First-principles data

PW91 predicts that trigonal NbWAl₁₀ (space group P312, trigonal) (remark: doubtful) has a density of states within about 0.4 eV of the Fermi energy of 0.288 states/eV per atom.